1. wurtzite GaN, B_Ga-V_Ga, charge 0, spin 3/2, about C1 symmetry, nucleus: Ga with 4 N at 1.93 to 1.99 Å, 1.99 Å from the atom with the most spin: PBEsol on HSE06 geometries ⁶⁹Ga quadrupole coupling constant 14.7 MHz, net unpaired spin inside the atomic Voronoi polyhedron -0.004 electrons
2. InGaZnO4 (No. 10), W_In-V_Zn, Ga and Zn ordered in rows, charge +2, spin 1/2, on the In site with 6 O at a mean 2.19 Å, about C1 symmetry, nucleus: Ga with 5 O at 1.87 to 2.18 Å, 1.87 Å from the atom with the most spin: DD-PBE0 on HSE06 geometries (remark: not fully relaxed) ⁶⁹Ga quadrupole coupling constant -12.0 MHz, net unpaired spin inside the atomic Voronoi polyhedron -0.011 electrons
3. β-Ga2O3 (No. 12), C_O-C_O, charge -1, spin 1/2, on the O site with 3 Ga at a mean 1.87 Å and the O site with 3 Ga at a mean 1.87 Å, about C2h symmetry, nucleus: Ga with 5 O at 1.96 to 2.25 Å and 1 C at 1.99 Å, 1.99 Å from the atom with the most spin, mean of 2 alike: r2SCAN on HSE06 geometries ⁶⁹Ga quadrupole coupling constant -48.2 MHz, net unpaired spin inside the atomic Voronoi polyhedron 0.000 electrons